## Hf₃Ti₂CN₄ [R3m, No. 160]
MACE-MPA-0 (machine-learned potential) results
Hill shear modulus: 162.8 GPa
isotropic Young's modulus in the Voigt–Reuss–Hill (VRH) scheme: 406.4 GPa
C11: 491.4 GPa
C12: 167.2 GPa
C13: 161.2 GPa
C33: 458.7 GPa

## simple cubic Ge [Pm-3m], (001) surface, 16.3 Å film
RPBE results
remark: doubtful: it includes the strain energy of another functional's geometry
surface energy γ: 0.30 J/m²
experimental value: Ge (Fd-3m): surface energy = 1.06 J/m² ({111} implied)

## SnBiSbTe4 [R3m]
DFT (LDA) results
enthalpy of formation: -0.21 eV/atom

## Ga₃AsSb₂(112̄0) surface [P3m1, No. 156], 8.5 Å slab
DFT-PBE results
remark: doubtful: it includes the strain energy of another functional's geometry
surface energy γ: 0.44 J/m²

## MgZn₂O₃ [P3m1, No. 156], neutral Va_Zn center (site 2 of 4), supercell of 36 atoms
DFT-PBEsol results
remark: doubtful: the moment doesn't fit the electron count, so bands are partly filled on this k-mesh
net magnetic moment of the simulation cell (spin only): 1.752 μB
maximum site-projected spin moment: 0.286 μB

## Ti₄GeSi₇ [C2, No. 5], Hf_Ti center (next to 10 Si), 8.33% Hf-doped
DFT-r2SCAN results
a-axis lattice constant: 4.839 Å
cell parameter along the b axis: 8.315 Å
lattice constant c: 8.586 Å
mean distance between the dopant and its 10 nearest neighbours: 2.741 Å
relative change in volume per atom: 1.309 %

## InAlN₂(1 0 0) surface [Pna2₁, No. 33], 14.4 Å slab
HSE06@PBE results
valence band maximum below the vacuum level: 6.11 eV

## 2H-WS₂, 2D sheet, 2-layer stack
rev-vdW-DF2 results
harmonic mean of the directional hole effective masses: 1.017 m_e

## Sr₂MoCrO₆ [P4/mmm, No. 123]
SCAN results
remark: not the ground state
N(E) within ~0.4 eV of EF: 0.189 states/eV per atom
spin polarization near the Fermi level: -41.67 %
maximum site-projected spin moment: 2.656 μB

## rutile MnO₂(0 0 1) surface, 7.1 Å slab
PW91 results
remark: not the ground state
N(E) within ~0.2 eV of EF: 0.519 states/eV per atom
spin polarization near the Fermi level: 41.89 %
maximum site-projected spin moment: 2.639 μB

## akimotoite (MgSiO3) [R-3], Au substituting for Mg, 1 in 14
DFT (LDA) results
a-axis lattice constant: 4.715 Å
lattice constant c: 13.56 Å
mean distance between the dopant and its 6 nearest neighbours: 2.227 Å
relative change in volume per atom: 1.656 %

## MoReS₂Se₂ [P1, No. 1], neutral Sᵢ center, supercell of 24 atoms
PBE+D3(BJ) results
remark: doubtful: the cells may differ in a second way, such as a distortion that only some of them made, so their differences needn't come from the stated change
N(E) within ~0.4 eV of EF: 0.317 states/eV per atom

## CuBiSCl2 [Cmcm], neutral S vacancy, 30-atom cell
PBE+D3(BJ) results
maximum atomic displacement in the host lattice: 0.880 Å

## HfZr₂TaS₈, Y_Zr center (site 1 of 2) in a sheet, 1 out of 4
DFT-PBE results
remark: doubtful: it includes the strain energy of another functional's geometry
ΔE_sub: -0.53 eV

## anatase-type ZrO2 [I41/amd]
HSE06@PBE results
computed bandgap: 5.85 eV
experimental value: ZrO2 (phase not stated): band gap = 5.8 eV (gate oxide)

## VS2, neutral S vacancy in a sheet, 36-atom cell
DFT-PBE results
N(E) within ~0.4 eV of EF: 0.547 states/eV per atom

## HfNb2Zr3C3N3 [P31m], (10-10) surface, 14.3 Å film
DFT-r2SCAN results
vacuum work function: 3.56 eV

## In₃Ga₃Se₂Te₄ [Cm, No. 8]
DFT (LDA) results
harmonic mean of the directional hole effective masses: 0.323 m_e

## Si₅CGe₄(112̄0) surface [R3m, No. 160], 7.5 Å slab
DFT-r2SCAN results
remark: doubtful: it includes the strain energy of another functional's geometry
surface energy γ: 0.94 J/m²

## Al3PAs2 [P3m1], (11-20) surface, 4.0 Å film
DFT-r2SCAN results
valence band maximum below the vacuum level: 6.07 eV

## AlSc₄N₅ [I4/m, No. 87], S_N center (next to 2 Al and 4 Sc), 1 out of 15
MACE-MPA-0 (machine-learned potential) results
ΔE_sub: 0.96 eV

## CoPt₂NiAl₄ [Amm2, No. 38], neutral Co_Al center (site 1 of 2), +1.5% biaxial epitaxial strain on (001) (ordered-phase indexing), 32-atom simulation cell, elemental phases as reference
DFT-r2SCAN results
remark: doubtful: it includes the strain energy of another functional's geometry
formation energy: 0.68 eV

## IrCo2Ga3 [P4/mmm], (110) surface, 8.3 Å film
DFT-PBEsol results
average nearest-neighbor distance ⟨dNN⟩: 2.446 Å
slab thickness between the outermost nuclei: 6.606 Å
smallest interatomic separation: 2.364 Å

## InSn(0 1 0) surface [Cmme, No. 67], 9.3 Å slab
DFT-PBE results
average nearest-neighbor distance ⟨dNN⟩: 3.252 Å
slab thickness between the outermost nuclei: 7.249 Å
smallest interatomic separation: 3.191 Å

## GaAlN₂(112̄0) surface [R3m, No. 160], 7.9 Å slab
rSCAN results
computed bandgap: 2.19 eV

## MgScGaO₄(112̄0) surface [R3m, No. 160], 6.6 Å slab
DFT-PBEsol results
electron affinity (EA): 2.68 eV

## Ga₂AsBr [Pmn2₁, No. 31]
DFT-PBEsol results
bulk modulus K: 28 GPa

## Na2O6IBr [P21]
DFT-PBEsol results
remark: doubtful
enthalpy of formation: -0.88 eV/atom

## Au₃CuSn₄ [P3̄m1, No. 164], As_Sn center (next to 3 Au and 3 Cu), 1 out of 16
DFT-PBE results
remark: doubtful
ΔE_sub: 0.59 eV

## FeNiB₂(0 1 0) surface [Pmc2₁, No. 26], 7.9 Å slab
PET-OMat-S (machine-learned potential) results
surface energy γ: 2.32 J/m²

## Mg₂CdZnO₄ [Cm, No. 8], Ga_Cd center (site 2 of 2), 1 out of 4
PET-MAD-S 1.6 (machine-learned potential) results
ΔE_sub: -0.92 eV

## W₃MoSi₈ [C2/m, No. 12], neutral Va_W center (site 1 of 2), supercell of 36 atoms
DFT-r2SCAN results
N(E) within ~0.4 eV of EF: 0.090 states/eV per atom